Simulation summary

[SOGGA] SnSi6C (Pm) (remark: without LO-TO splitting): highest-frequency Γ mode without LO–TO splitting = 741 cm⁻¹
[PET-OMAD-S (machine-learned potential)] RhF3 (rhodium fluoride) (R-3c, No. 167): C44 = 61.64 GPa, Poisson's ratio (Hill) = 0.250, speed of sound (longitudinal, polycrystalline) = 4.455 km s⁻¹, transverse wave speed c_T in a polycrystalline solid = 2.572 km s⁻¹, Debye characteristic temperature from elastic data = 374.1 K
[GGA-PBEsol] K2Na2ZrSe4 (C2/m): bulk modulus K = 19 GPa
[HSE06] ZrRh2Pd intermetallic (P4/mmm, No. 123): C13 = 165.7 GPa, C33 = 330.2 GPa, C44 = 132.6 GPa, Poisson's ratio (Hill) = 0.286, speed of sound (longitudinal, polycrystalline) = 5.761 km s⁻¹, transverse wave speed c_T in a polycrystalline solid = 3.153 km s⁻¹
[GGA-PBEsol] Ba4PtP (P2/m), -1% biaxial strain in the (010) plane: lowest q = 0 optical phonon frequency ν_opt (minus sign if imaginary) = 44.85 cm⁻¹
[PET-OMAD-S (machine-learned potential)] LiZnPtSn intermetallic (F-43m, No. 216): formation energy from the elements = -0.54 eV/atom
[optB88-vdW] ZnZrF6 (zinc zirconium fluoride) (R-3, No. 148) (remark: doubtful: it relaxed to a cell whose proportions differ from the given one's by over 8%): average volume per atom = 13.7 Å³/atom
[r²SCAN+SOC] Zr4Sn2CN (P-3m1): average DOS within approximately ±0.2 eV of the Fermi level = 0.365 states/eV per atom